Ca2Au3Bi (P6/mmm)
functional: r²SCAN
real part of the relative permittivity at 633 nm: -3.4
imaginary part of the relative permittivity at 633 nm: 12

Th4GeAsTe2 (P2/m)
functional: r2SCAN+rVV10
real part of the relative permittivity at 633 nm: 1.9
imaginary part of the relative permittivity at 633 nm: 4.2

ZrNbSi (I4/mmm)
functional: r²SCAN
real part of the relative permittivity at 633 nm: 0.51
imaginary part of the relative permittivity at 633 nm: 26

Hf4Ru7Si6 (Im-3m)
functional: r²SCAN
real part of the relative permittivity at 633 nm: 24
imaginary part of the relative permittivity at 633 nm: 17